{"formula": "HgMg2Se3", "sg": "Cc", "xc": "r²SCAN+rVV10", "stiffness coefficient c46 [GPa]": -6.8}
{"formula": "Ga2Zn4Ca3", "sg": "C2/m", "xc": "r2SCAN meta-GGA", "stiffness coefficient c11 [GPa]": 96.6, "stiffness coefficient c12 [GPa]": 28.6, "stiffness coefficient c13 [GPa]": 21.4, "stiffness coefficient c22 [GPa]": 129, "stiffness coefficient c23 [GPa]": 28.2, "stiffness coefficient c33 [GPa]": 89.4}
{"formula": "ZrLa4P5", "sg": "I4", "xc": "r²SCAN+rVV10", "stiffness coefficient c11 [GPa]": 187, "stiffness coefficient c12 [GPa]": 47.8, "stiffness coefficient c13 [GPa]": 28.6, "stiffness coefficient c33 [GPa]": 160, "stiffness coefficient c44 [GPa]": 37.9, "stiffness coefficient c66 [GPa]": 56.4}
{"formula": "AlRu2LaC", "sg": "Cmcm", "xc": "r2SCAN meta-GGA", "stiffness coefficient c11 [GPa]": 197, "stiffness coefficient c12 [GPa]": 93.5, "stiffness coefficient c13 [GPa]": 130, "stiffness coefficient c22 [GPa]": 241, "stiffness coefficient c23 [GPa]": 104, "stiffness coefficient c33 [GPa]": 216}
{"formula": "In2Sc3Se6", "sg": "C2/m", "xc": "r²SCAN+rVV10", "stiffness coefficient c46 [GPa]": 8.9}
{"formula": "Pd2RuSc3Ge3", "sg": "Amm2", "xc": "r2SCAN meta-GGA", "stiffness coefficient c44 [GPa]": 76.4, "stiffness coefficient c55 [GPa]": 77.2, "stiffness coefficient c66 [GPa]": 75.2}
{"formula": "Pd2N2F3", "sg": "C2/m", "xc": "r²SCAN+rVV10", "stiffness coefficient c11 [GPa]": 143, "stiffness coefficient c12 [GPa]": 12.9, "stiffness coefficient c13 [GPa]": 59.3, "stiffness coefficient c22 [GPa]": 36.6, "stiffness coefficient c23 [GPa]": 7.4, "stiffness coefficient c33 [GPa]": 102}
{"formula": "AuNiSb4", "sg": "P21/c", "xc": "r2SCAN meta-GGA", "stiffness coefficient c46 [GPa]": 0.9}